{"formula": "amorphous InGaZnO₄ generated with a cooling rate of 3 K/ps", "case": "9 O atoms (those within 4 Å of the defect) at interstitial H (charge -1; as H on metal; nearest metals Ga at 1.6 Å, In at 2.1 Å, Zn at 2.6 Å, Zn at 3.2 Å and Zn at 3.3 Å)", "xc": "r²SCAN", "remark": "not checked against measurements; a learned potential made the glass; usually not the lowest form at this charge; includes a lasting rearrangement of the glass; without the cell's charged background, about 0.2 eV higher per unit of positive charge", "mean initial-state O 1s binding-energy shift (relative to the same atoms without the defect) [eV]": 0.15}